Boltzmann equation in r2SCAN+rVV10 gives ordered MgTe0.5Se0.5 (space group R3m) a fractional contribution of intermode tunnelling to κph at T = 300 K from the phonon Boltzmann equation in r2SCAN of 0.51 %, a highest-to-lowest directional ratio of lattice thermal conductivity κl at 300 K obtained by solving the BTE with r2SCAN force constants of 1.25, a r2SCAN BTE phonon thermal conductivity κph in the direction of poorest heat conduction at 300 K of 10.34 W/mK, an average relative linewidth ⟨Γ/ω⟩ at 300 K from the r2SCAN phonon Boltzmann equation of 0.85 % and a BTE-calculated mean phonon thermal conductivity κph at 300 K using the r²SCAN functional of 12.09 W/mK.